Calculated properties

pristine (0001) facet of β-phase Si₃N₄, C atom (in C5MoO5; bonded to O and Mo, and to N of the surface; C-O 1.27 Å, C-Mo 2.06 Å, C-surface N 1.44 Å) of reacted Mo(CO)6 (split into C5MoO5 (on N and Si) and CO (on N and Si)), areal coverage of 0.67 per square nanometer / r2SCAN ΔSCF on r2SCAN+rVV10 geometries (remark: not checked against measurements; the surface is metastable, as it has a lower form; other products may be lower; less sure, as electrons probably drifted into a level that the hole pulls down) / core-level C 1s binding-energy shift (relative to C bonded to O and Mo in gaseous hexacarbonylmolybdenum) -0.73 eV / final-state (screening) part of the C 1s shift (relative to C bonded to O and Mo in gaseous hexacarbonylmolybdenum) -1.98 eV
α-cristobalite SiO2(101) with 4.9 single silanols per nm², C atom (in C2H7NOSb; bonded to 3 H and N; C-N 1.46 Å) of the adsorbed product of the step O-Sb(NMe2)2* + H2O → O-Sb(NMe2)(OH)* + HNMe2 (earlier: Sb(NMe2)3 binds at O-H and loses NMe2 as HNMe2), coverage 0.61 per nm² / HSE06 ΔSCF on r2SCAN+rVV10 geometries (remark: not checked against measurements; the product may have lower forms; less sure, as electrons probably drifted into a level that the hole pulls down) / core-level C 1s binding-energy shift (relative to C bonded to 3 H and N in gaseous Sb(NMe2)3) 0.52 eV
clean Ru(0001), C atom (bonded to O and 3 C) of intact adsorbed tBuOH, areal coverage of 0.99 per square nanometer / r2SCAN ΔSCF on r2SCAN+rVV10 geometries (remark: not checked against measurements) / core-level C 1s binding-energy shift (relative to C bonded to O and 3 C in gaseous tBuOH, after adding the adsorbate-free surface's work function) -0.30 eV / initial-state part of the C 1s shift (relative to C bonded to O and 3 C in gaseous tBuOH, after adding the adsorbate-free surface's work function) 1.80 eV / final-state (screening) part of the C 1s shift (relative to C bonded to O and 3 C in gaseous tBuOH, after adding the adsorbate-free surface's work function) -2.10 eV
bare 4H-SiC(11-20), C atom (bonded to H and 2 C, and to Si of the surface) of intact adsorbed pyridine, coverage 0.93 per nm² / PBEsol ΔSCF on r2SCAN+rVV10 geometries (remark: not checked against measurements) / core-level C 1s binding-energy shift (relative to C bonded to H and 2 C in gaseous pyridine, 1.39 and 1.39 Å from its heavy neighbours) -1.46 eV
hydroxylated (0001) surface of α-Al₂O₃ with a bridging OH density of 15.3 nm⁻², C atom (in C6H14O3V; bonded to H, O and 2 C; one of 2 alike) of the adsorbed product of the step O-H* + VO(OiPr)3 → O-VO(OiPr)2* + iPrOH, areal coverage of 0.73 per square nanometer / HSE06 ΔSCF on r2SCAN+rVV10 geometries (remark: not checked against measurements; the product may have lower forms) / core-level C 1s binding-energy shift (relative to C bonded to H, O and 2 C in gaseous VO(OiPr)3) -0.75 eV
hydroxylated (001) surface of monoclinic HfO₂ with 7.6 bridging OH groups per nm², C atom (in C2H5Zn; bonded to 3 H and C) of the adsorbed product of the step O-H* + ZnEt2 → O-ZnEt* + C2H6, areal coverage of 0.95 per square nanometer / HSE06 ΔSCF on r2SCAN+rVV10 geometries (remark: not checked against measurements; the product may have lower forms) / core-level C 1s binding-energy shift (relative to C bonded to 3 H and C in gaseous ZnEt2) -1.00 eV